DFT results

r2SCAN+rVV10 run on RbSnSbTe3 (space group P21/m) finished: minimum Sn–Te interatomic distance = 2.86 Å, minimum Sb–Te interatomic distance = 2.94 Å, minimum Rb–Te interatomic distance = 3.67 Å
r2SCAN run on stannite-type Cu2CoGeSe4 finished: minimum Cu–Se interatomic distance = 2.39 Å, minimum Co–Se interatomic distance = 2.42 Å, minimum Ge–Se interatomic distance = 2.42 Å
r2SCAN run on LaRhSn (space group C2/m) finished: minimum Rh–Sn interatomic distance = 2.66 Å, minimum La–Rh interatomic distance = 2.73 Å
r2SCAN run on Co4NiPt (space group P6/mmm) finished: smallest cobalt–cobalt separation d_min = 2.33 Å, minimum Ni–Pt interatomic distance = 2.49 Å
r2SCAN+U+rVV10 run on TlBaFe2Br8 (space group P1) finished: minimum Fe–Br interatomic distance = 2.32 Å, minimum Ba–Br interatomic distance = 3.20 Å, minimum Tl–Br interatomic distance = 3.25 Å
r2SCAN+rVV10 run on Sr3CaPt (space group C2/c) finished: minimum Ca–Pt interatomic distance = 2.84 Å, minimum Sr–Pt interatomic distance = 2.94 Å
r2SCAN run on Ca2NiP (space group Amm2) finished: minimum Ni–P interatomic distance = 2.23 Å, minimum Ca–Ni interatomic distance = 2.81 Å, minimum Ca–P interatomic distance = 2.87 Å
r2SCAN+U run on Fr2LiPuI6 (space group Fm-3m) finished: minimum Li–I interatomic distance = 3.00 Å, minimum Pu–I interatomic distance = 3.09 Å, minimum Fr–I interatomic distance = 4.31 Å
r2SCAN+U run on KTl2CeCl6 (space group P2_1/c) finished: minimum Ce–Cl interatomic distance = 2.77 Å, minimum K–Cl interatomic distance = 3.08 Å, minimum Tl–Cl interatomic distance = 3.13 Å
r2SCAN+rVV10 run on Rb5LiSb2 (space group P6_3/mmc) finished: minimum Li–Sb interatomic distance = 2.61 Å, minimum Rb–Li interatomic distance = 3.63 Å, minimum Rb–Sb interatomic distance = 3.64 Å
r2SCAN+rVV10 run on La4AuSe3 (space group P2/c) finished: minimum La–Se interatomic distance = 3.04 Å, minimum La–Au interatomic distance = 3.06 Å
r2SCAN run on Ga7Al (space group Fm-3m) finished: minimum Ga–Al interatomic distance = 2.92 Å, smallest gallium–gallium separation d_min = 2.92 Å